Calculated properties

| crystal | system | theory | remark | result |
|---|---|---|---|---|
| amorphous SiO2 surface with OH at an areal density of 4.1 nm⁻² | Si atom (in C4H12NSi; bonded to 2 H and N, and to O of the surface) of the adsorbed product of the step O-H* + SiH2(NEt2)2 → O-SiH2(NEt2)* + HNEt2, adsorbed at a surface density of 0.69 × 10¹⁴ per cm² | PBEsol ΔSCF on r²SCAN+rVV10 geometries | not checked against measurements; one small patch, and a learned potential made the glass; the surface is metastable, as it has a lower form; the product may have lower forms | core-level Si 2p3/2 binding-energy shift (relative to Si bonded to 2 H and 2 N in gaseous SiH2(NEt2)2) 1.26 eV |
| hydroxylated α-Al2O3(0001) slab carrying 15.3 bridging OH groups per square nanometer of surface | Si atom (in H2ISi; bonded to 2 H and I, and to O of the surface) of the adsorbed product of the step O-H* + SiH2I2 → O-SiH2I* + HI, adsorbed at a surface density of 0.73 × 10¹⁴ per cm² | PBEsol ΔSCF on r²SCAN+rVV10 geometries | not checked against measurements; the product may have lower forms | EB(Si 2p3/2) − EB(Si 2p3/2, Si bonded to 2 H and 2 I in SiH2I2 gas) -2.20 eV |
| Ru(0001)-(2×2) with 0.25 ML of O in hcp sites | Si atom (in H4NSi3; bonded to 2 H and N, and to Ru of the surface) of reacted trisilylamine (split into H4NSi3 (on O and Ru) and 5 × H (on Ru)), adsorbed at a surface density of 0.99 × 10¹⁴ per cm² | RPBE ΔSCF on r²SCAN+rVV10 geometries | not checked against measurements; other products may be lower | shift in Si 2p3/2 binding energy from that of Si bonded to 3 H and N in SiH3(NSi2H6) vapor, after adding the surface's pre-adsorption work function -2.38 eV |